Crystal & Functional & Remark & Result \\
\hline
a-Mg₀.₇Sc₀.₃O₁.₁₅ on a 1L-WSe₂ substrate & r2SCAN with hybrid band edges & a learned potential made the glass; this method failed its lab check & conduction-band offset ΔEc (Mg₀.₇Sc₀.₃O₁.₁₅ minus WSe₂) 2.326 eV; valence-band offset ΔEv (barrier for holes from WSe₂ into Mg₀.₇Sc₀.₃O₁.₁₅) 1.719 eV \\
bilayer CuC3NH4I & r2SCAN+rVV10 & - & work of adhesion 0.223 J m⁻²; ks 15.3 GPa/nm; vdW gap between facing atomic planes 1.543 Å \\
LaSeF (0001) (P6₃/mmc)/DyCl₃ (010) (Cmcm) interface & r2SCAN+rVV10 & - & interfacial work of separation 0.15 J m⁻²; shortest interatomic distance across the interface 2.95 Å; potential step due to the interface dipole 0.20 eV \\
Si (111)/VSi₂ interface, with segregated Zn & r2SCAN with HSE06 band edges & this method failed its lab check & n-type Schottky barrier 0.72 eV; p-type Schottky barrier 0.40 eV \\
RhPb on ZnO(0001) & r²SCAN & - & interfacial energy 1.09 J m⁻² \\
two-layer VCl₂ & r2SCAN+rVV10 & - & work of adhesion 0.204 J m⁻²; ks 12.8 GPa/nm; vdW gap between facing atomic planes 3.026 Å \\
AlAs (110)/K interface & r²SCAN & - & interfacial energy 0.03 J m⁻² \\
AlN (0001)/MoNi₃ interface & r2SCAN with HSE06 band edges & this method failed its lab check & n-type Schottky barrier 2.56 eV; p-type Schottky barrier 3.05 eV \\
a-Al₂O₃ with a crystalline Sc metal gate & r²SCAN & a learned potential made the glass; this method failed its lab check & eWF 3.301 eV \\
TaO₂ (110) (P4₂/mnm)/Ag₅SbS₄ (110) (Cmc2₁) interface & r2SCAN+rVV10 & - & shortest interatomic distance across the interface 2.37 Å; potential step due to the interface dipole -0.96 eV \\
ZrH₂ (112) (I4/mmm)/HfO₂ (001) (Pbca) interface & r2SCAN+rVV10 & this method failed a lab check: work of separation & interfacial work of separation 1.67 J m⁻² \\
a-SiO₂/mostly crystalline HfO₂ interface with a 75/25 Eu/Rb mixed-oxide layer & r2SCAN with HSE06's opening & a learned potential made the glass; 4f levels left out & calculated bandgap (slab calculation) 4.818 eV \\
Sc5Si3 on Si(001), with segregated Ba & r²SCAN & - & interfacial energy 0.83 J m⁻² \\
Zn₀.₄₃₇₅Cd₀.₁₂₅Mg₀.₄₃₇₅S₀.₁₂₅Se₀.₈₁₂₅Te₀.₀₆₂₅/MgSe heterostructure, strained to InP (001) & HSE06+SOC & - & band offset CBM(MgSe) − CBM(Zn₀.₄₃₇₅Cd₀.₁₂₅Mg₀.₄₃₇₅S₀.₁₂₅Se₀.₈₁₂₅Te₀.₀₆₂₅) 0.410 eV; band offset VBM(Zn₀.₄₃₇₅Cd₀.₁₂₅Mg₀.₄₃₇₅S₀.₁₂₅Se₀.₈₁₂₅Te₀.₀₆₂₅) − VBM(MgSe) 0.701 eV; calculated band gap Eg of Zn₀.₄₃₇₅Cd₀.₁₂₅Mg₀.₄₃₇₅S₀.₁₂₅Se₀.₈₁₂₅Te₀.₀₆₂₅ 2.412 eV; calculated band gap Eg of MgSe 3.524 eV \\
MgF₂ (100) (P4₂/mnm)/WC (101̄0) (P6̄m2) interface & r2SCAN+rVV10 & this method missed its lab check & cross-plane DC dielectric constant of the film 5.37 \\
ZrS (001) (P4/nmm)/ZnAl₂O₄ (100) (Fd3̄m) interface & r2SCAN+rVV10 & - & shortest interatomic distance across the interface 2.13 Å; potential step due to the interface dipole -1.65 eV \\
3C-SiC (110)/Sm interface & r²SCAN & - & interfacial energy 1.16 J m⁻² \\
Tc (0001) (P6₃/mmc)/Zr₂N₂S (0001) (P6₃/mmc) interface & r2SCAN+rVV10 & this method failed a lab check: work of separation & interfacial work of separation 2.73 J m⁻² \\
a-Al₀.₈Ta₀.₂O₁.₇ on a 1L-WS₂ substrate & r2SCAN with hybrid band edges & a learned potential made the glass; this method failed its lab check & conduction-band offset ΔEc (Al₀.₈Ta₀.₂O₁.₇ minus WS₂) 1.822 eV; valence-band offset ΔEv (barrier for holes from WS₂ into Al₀.₈Ta₀.₂O₁.₇) 3.184 eV \\
Ge/Zn₀.₃₁₂₅Mg₀.₆₈₇₅S₀.₆₈₇₅Se₀.₃₁₂₅ heterostructure, strained to Ge (110) & HSE06+SOC & - & band offset VBM(Ge) − VBM(Zn₀.₃₁₂₅Mg₀.₆₈₇₅S₀.₆₈₇₅Se₀.₃₁₂₅) 2.591 eV; calculated band gap Eg of Ge 0.716 eV; calculated band gap Eg of Zn₀.₃₁₂₅Mg₀.₆₈₇₅S₀.₆₈₇₅Se₀.₃₁₂₅ 3.566 eV \\
Au (001) on a S-terminated Ti₂SC (0001) substrate & r2SCAN+rVV10 & - & interfacial work of separation 1.44 J m⁻²; effective work of adhesion min(W_sep, 2γ_metal) 1.44 J m⁻²; wetting angle 88 degrees; metal–substrate distance 2.42 Å \\
CuAu(101) on InTaO4(−111) (wolframite structure) & r2SCAN+rVV10 & - & metal–substrate distance 1.79 Å \\
NdPt₂ (111) (Fd3̄m)/As₂SO₆ (001) (P2₁2₁2) & r2SCAN+rVV10 with HSE06 band edges & this method failed a lab check: a barrier's change between two metals on one substrate; 4f levels left out & n-type Schottky barrier 2.40 eV; p-type Schottky barrier 3.32 eV \\
PbHfO3/KNbO3 on KNbO3(001) & a dielectric-dependent hybrid+SOC & this method failed a lab check: barrier for electrons & band offset CBM(KNbO₃) − CBM(PbHfO₃) -0.872 eV \\